First-principles data

WCr2Pt8 (Immm); r2SCAN meta-GGA; average QTAIM charge of W: 1.48 e; average QTAIM charge of Cr: 1.16 e; average QTAIM charge of Pt: -0.47 e
EuRbPSe4 (P21/m); r2SCAN+rVV10; average QTAIM charge of Rb: 0.83 e; average QTAIM charge of Eu: 1.50 e; average QTAIM charge of P: 0.53 e; average QTAIM charge of Se: -0.71 e
CdTl4Br6 (P4/mnc); r2SCAN+rVV10; average QTAIM charge of Tl: 0.68 e; average QTAIM charge of Cd: 1.05 e; average QTAIM charge of Br: -0.63 e
Ga3AuV12 (Pmmm); r2SCAN meta-GGA; average QTAIM charge of V: 0.47 e; average QTAIM charge of Au: -2.04 e; average QTAIM charge of Ga: -1.19 e